First-principles data

TiNbAs (Pmmn) was studied in r²SCAN, where its CIELAB lightness L* equals 79, its CIELAB a* equals 1, its CIELAB b* (+ yellow, − blue) equals 2 and its C* equals 2.
Within r²SCAN, In4 La1 Ru1 (#63) is found to have a CIELAB lightness L* of 81, a CIELAB a* of -2, a CIELAB b* (+ yellow, − blue) of 4 and a C* of 4.
Ga2 In1 Y1 (#123) was studied in r²SCAN, where its CIELAB lightness L* equals 87, its CIELAB a* equals -2, its CIELAB b* (+ yellow, − blue) equals 1 and its C* equals 3.
Al2 Ca2 Zn1 (#71) was studied in r²SCAN, where its CIELAB lightness L* equals 83, its CIELAB a* equals 0.00, its CIELAB b* (+ yellow, − blue) equals 4 and its C* equals 4.
Within r²SCAN, In1 Rh2 Te3 (#164) is found to have a CIELAB lightness L* of 77, a CIELAB a* of -2, a CIELAB b* (+ yellow, − blue) of -1 and a C* of 2.
Within r²SCAN, Au4 Pd1 Zn3 (#139) is found to have a CIELAB lightness L* of 85, a CIELAB a* of 5, a CIELAB b* (+ yellow, − blue) of 9 and a C* of 10.
Within r²SCAN, Au4 Ga2 Sr3 (#12) is found to have a CIELAB lightness L* of 78, a CIELAB a* of 2, a CIELAB b* (+ yellow, − blue) of 4 and a C* of 4.
Within r2SCAN+rVV10, barium titanium selenide (#20) is found to have a CIELAB lightness L* of 64, a CIELAB a* of 4, a CIELAB b* (+ yellow, − blue) of 4 and a C* of 5.
NiRhB (Fdd2) was studied in r²SCAN, where its CIELAB lightness L* equals 76, its CIELAB a* equals 3, its CIELAB b* (+ yellow, − blue) equals 7 and its C* equals 7.
Within r²SCAN, SrAu4Sn (C2/m) is found to have a CIELAB lightness L* of 85, a CIELAB a* of -2, a CIELAB b* (+ yellow, − blue) of 11 and a C* of 11.
Within r²SCAN, Ir1 P2 Rh1 Sr1 (#119) is found to have a CIELAB lightness L* of 68, a CIELAB a* of 5, a CIELAB b* (+ yellow, − blue) of 4 and a C* of 7.
B1 Nb1 Pd1 (#63) was studied in r²SCAN, where its CIELAB lightness L* equals 80, its CIELAB a* equals -1, its CIELAB b* (+ yellow, − blue) equals 3 and its C* equals 3.
Pd4CuIn (C2/m) was studied in r²SCAN, where its CIELAB lightness L* equals 80, its CIELAB a* equals 0.00, its CIELAB b* (+ yellow, − blue) equals 6 and its C* equals 6.
Within r²SCAN, Au1 Pd1 Zr4 (#65) is found to have a CIELAB lightness L* of 83, a CIELAB a* of 2, a CIELAB b* (+ yellow, − blue) of 3 and a C* of 4.
SrCu4Zn9 (I4/mcm) was studied in r²SCAN, where its CIELAB lightness L* equals 83, its CIELAB a* equals 1, its CIELAB b* (+ yellow, − blue) equals 0.00 and its C* equals 1.
Within r²SCAN, Ir1 Ru3 Zr4 (#47) is found to have a CIELAB lightness L* of 75, a CIELAB a* of 3, a CIELAB b* (+ yellow, − blue) of 1 and a C* of 3.
Al2 Ca3 In4 (#12) was studied in r²SCAN, where its CIELAB lightness L* equals 82, its CIELAB a* equals -1, its CIELAB b* (+ yellow, − blue) equals 2 and its C* equals 2.
Within r²SCAN, Nb4InC2As (P-6m2) is found to have a CIELAB lightness L* of 77, a CIELAB a* of -2, a CIELAB b* (+ yellow, − blue) of 1 and a C* of 3.
Al1 Ir1 Y2 (#11) was studied in r²SCAN, where its CIELAB lightness L* equals 77, its CIELAB a* equals 4, its CIELAB b* (+ yellow, − blue) equals 9 and its C* equals 10.
Au1 Pd2 Zr2 (#63) was studied in r²SCAN, where its CIELAB lightness L* equals 71, its CIELAB a* equals 3, its CIELAB b* (+ yellow, − blue) equals 2 and its C* equals 4.
In1 Pd7 S2 (#139) was studied in r²SCAN, where its CIELAB lightness L* equals 79, its CIELAB a* equals 1, its CIELAB b* (+ yellow, − blue) equals 3 and its C* equals 3.
Within r²SCAN, As1 Ba1 P1 Pd2 (#139) is found to have a CIELAB lightness L* of 69, a CIELAB a* of -1, a CIELAB b* (+ yellow, − blue) of 7 and a C* of 7.
Cu6 Hf1 Zr1 (#148) was studied in r²SCAN, where its CIELAB lightness L* equals 78, its CIELAB a* equals -1, its CIELAB b* (+ yellow, − blue) equals 2 and its C* equals 3.
Within r²SCAN, Ga4 Ir1 La1 (#63) is found to have a CIELAB lightness L* of 81, a CIELAB a* of 2, a CIELAB b* (+ yellow, − blue) of 2 and a C* of 2.
Within r²SCAN, Ca1 P2 Pd3 (#12) is found to have a CIELAB lightness L* of 74, a CIELAB a* of 7, a CIELAB b* (+ yellow, − blue) of 12 and a C* of 14.
Within r²SCAN, full-Heusler Ni$_{2}$ZrIn is found to have a CIELAB lightness L* of 71, a CIELAB a* of 6, a CIELAB b* (+ yellow, − blue) of -2 and a C* of 7.
Within r²SCAN, CaMgAuGa (Amm2) is found to have a CIELAB lightness L* of 79, a CIELAB a* of 0.00, a CIELAB b* (+ yellow, − blue) of -6 and a C* of 6.
Co4 Ir1 Nb1 (#216) was studied in r²SCAN, where its CIELAB lightness L* equals 80, its CIELAB a* equals 0.00, its CIELAB b* (+ yellow, − blue) equals -1 and its C* equals 1.
Al2 Co2 Ir1 Mn2 Rh1 (#115) was studied in r²SCAN, where its CIELAB lightness L* equals 75, its CIELAB a* equals -1, its CIELAB b* (+ yellow, − blue) equals -2 and its C* equals 2.
Within r²SCAN, MgRhGe (P4/nmm) is found to have a CIELAB lightness L* of 76, a CIELAB a* of 0.00, a CIELAB b* (+ yellow, − blue) of 2 and a C* of 2.
Within r²SCAN, NiAgAs2 (P-3m1) is found to have a CIELAB lightness L* of 83, a CIELAB a* of -1, a CIELAB b* (+ yellow, − blue) of 6 and a C* of 6.
Ge1 Nb2 Se6 (#12) was studied in r2SCAN+rVV10, where its CIELAB lightness L* equals 67, its CIELAB a* equals 0.00, its CIELAB b* (+ yellow, − blue) equals -2 and its C* equals 2.